First-principles data

According to a collision-limit estimate on PBE0-D3(BJ), the gas-phase reaction Fe(CO)4(OH2) → Fe(CO)3(OH2) + CO (remark: not checked against measurements; a ground state's spin is unsure) has a log10 of an upper bound on the high-pressure rate constant in s⁻¹ (200 °C) of 8.9, a log10 of an upper bound on the high-pressure rate constant in s⁻¹ (300 °C) of 10.7 and a log10 of an upper bound on the high-pressure rate constant in s⁻¹ (400 °C) of 12.0.

At the rev-vdW-DF2 level, the reaction Mo(C6H6)2* → Mo(cyclo[CCHCHCHCHCH])(C6H6)* + H* on Mo(110) precovered with 11.4 O per nm² (1.75 nm² cell) (remark: this method missed its lab check on clean surfaces' barriers; the layer has a lower arrangement that the search missed; the barrier may be too high, as the path starts above the reactants' lowest state; the layer rearranges into a higher form than its reference, and a lower one may exist; it binds differently on the clean surface; the clean surface's cell may differ in width) shows an energy of the transition state less that on the clean surface, both relative to the gas of 0.79 eV.

According to detailed balance with unit sticking on optB88-vdW//rev-vdW-DF2, Al(CH3)BrCl adsorbed on Al-terminated Al3Ti(110) (remark: the same calculation in rev-vdW-DF2 missed its lab check on binding energies) has a log10 of the desorption rate constant in s⁻¹ (200 °C) of -1.2, a log10 of the desorption rate constant in s⁻¹ (300 °C) of 2.0 and a log10 of the desorption rate constant in s⁻¹ (400 °C) of 4.2.

At the scalar-relativistic r2SCAN level, a two-atom system of uncharged Na and La in free space (lowest electronic state found, spin-unrestricted) shows a net number of unpaired spins (0.5 Å apart) of 2, a net number of unpaired spins (0.6 Å apart) of 2, a net number of unpaired spins (0.7 Å apart) of 2, a net number of unpaired spins (0.8 Å apart) of 4, a net number of unpaired spins (0.9 Å apart) of 4 and a net number of unpaired spins (1 Å apart) of 4.

At the rev-vdW-DF2 level, AlH2(Me-amd) adsorbed on Al-terminated θ-CuAl2(001) (Me-amd: N,N'-dimethylacetamidinate) (remark: this method missed its lab check) shows an adsorption energy (negative if bound) of -2.18 eV and a formation energy (against Al(s), CH4(g), NH3(g) and H2(g)) of 1.93 eV.

At the B2GP-PLYP-D3(BJ)//ωB97X-D3(BJ) level, gas-phase negative ion formation via e⁻ + SnBrI2 → SnBrI + I⁻ (remark: not checked against measurements) shows a thermochemical threshold energy at 0 K of -1.96 eV.

According to HSE06, B in an interstitial position in 4H-SiC (in its lowest form at each charge) (remark: not checked against measurements) has a lowest principal value of the elastic dipole (positive if it expands the crystal) (charge +1, Fermi level at the valence band top) of 0.8 eV, a middle principal value of the elastic dipole (positive if it expands the crystal) (charge +1, Fermi level at the valence band top) of 0.8 eV and a highest principal value of the elastic dipole (positive if it expands the crystal) (charge +1, Fermi level at the valence band top) of 9.2 eV.

According to ωB97M-V with measured sublimation enthalpies, the reaction Ir(CH2CHCHCH2)Cp(g) + 9 (CH3)2NNH2(g) → Ir(s) + 9 CH3NCH2(g) + 9 HCN(g) + 29/2 H2(g) (remark: this method missed its lab check) has a reaction enthalpy at 298 K of 11.10 eV.

At the scalar-relativistic ωB97M-V level, a two-atom system of uncharged O and Pt in free space (lowest electronic state found, relative to the separate atoms) (remark: not checked against measurements; lacks spin-orbit coupling, which matters here) shows an interaction energy (1.4 Å apart) of 0.301 eV and an interaction energy (1.5 Å apart) of -2.330 eV.

At the r2SCAN+rVV10 level, the band of the symmetric Si-H stretch of SiH2 bonded to C and Si (one mode per cell) at the reacting site before the step SiH2CH3* → SiH* + CH4(g) (at two bonded surface atoms (Si-SiH2CH3 and Si-H)) on (110)-oriented silicon with hydrogen surface termination outside the reaction site (1.3 nm² cell) (remark: not checked against measurements; this method's intensities are noisy on Si and Ge, and weak ones by twofold or more) shows an infrared intensity (per cell, field normal to the surface) of 6.1 km/mol.

According to CCSD(T)//ωB97X-D3(BJ), the process RuF2Cl(g) + e⁻ → RuF2(g) + Cl⁺(g) + 2e⁻ (remark: not checked against measurements) has a thermochemical threshold energy at 0 K of 15.25 eV.

According to PBEsol ΔSCF on r2SCAN+rVV10 geometries, a C atom (in C6MoO6; bonded to O and Mo; 4.0 Å above the adsorbate-free surface's top heavy atom) of reacted Mo(CO)6 (turned into C6H2MoNO6 (with NH2 from the slab, on Si)) on amorphous Si3N4 with 4.3 NH2 and 4.3 NH per nm² (coverage 0.86 per nm²) (remark: its lab check passed, but had no case like this; one small patch, and a learned potential made the glass; the surface is metastable, as it has a lower form; other products may be lower) has a core-level C 1s binding energy (from the vacuum level of the adsorbate-free surface, calibrated to one measured line) of 290.40 eV.

At the HSE06 ΔSCF on r2SCAN geometries level, B in an interstitial position in cubic diamond (C) (charge +1, atom: B with 3 C at 1.32 to 1.46 Å, part of the defect) (remark: such values missed their lab check, which had only other elements) shows a core-level B 1s binding-energy shift (relative to B on C's site at charge -1) of 3.97 eV.

At the transition-state theory on optB88-vdW//r2SCAN+rVV10 level, the reaction HfCp(NMe2)3 → Hf(C5H5)(NMe2)2* + NMe2* (HfCp(NMe2)3 = (cyclopentadienyl)tris(dimethylamido)hafnium) at a full inhibitor layer of methanethiol (bound by MeSH → CH3S* + ½ H2; 8.1 per nm²) on W (110), bare (1.48 nm² cell, gas at 10 Pa) (remark: not checked against measurements; a surface atom is drawn up, over an unknown barrier; from a constrained structure, not a true saddle; the final products' energy is unknown; with estimated vibrations) shows a log10 of the net rate per site in s⁻¹, ignoring competing reactions (150 °C) of -65.6, a log10 of the net rate per site in s⁻¹, ignoring competing reactions (250 °C) of -54.4 and a log10 of the net rate per site in s⁻¹, ignoring competing reactions (350 °C) of -46.8.

According to LAK on r2SCAN geometries, an O atom (bonded to 1 In and 2 Zn; 3.71 Å from the defect) at interstitial H (charge -1; as a hydroxyl; nearest metals Zn at 2.5 Å, Zn at 2.5 Å, Zn at 3.2 Å, Ga at 3.6 Å and In at 3.6 Å) in underdense amorphous InGaZnO4 of density 4.75 g/cm³ (remark: such values missed their lab check; a learned potential made the glass; metals trap two of the electrons, and in HSE06 such forms are almost never as stable as charge +1) has a quadrupole coupling C_Q of ¹⁷O of 4.27 MHz.

According to PBEsol, wz-AlN:B,Lu with 8.33% B and 8.33% Lu as percentages of all cation sites (stress-free, one quasi-random Al40B4Lu4N48 cell, uniform polarization reversal through the layered hexagonal structure) (remark: the same calculation in r2SCAN+rVV10 missed its lab check; real films switch at far lower fields) has an intrinsic coercive field from the path's steepest slope (forward) of 26.4 MV/cm and an intrinsic coercive field from the path's steepest slope (backward) of 28.5 MV/cm.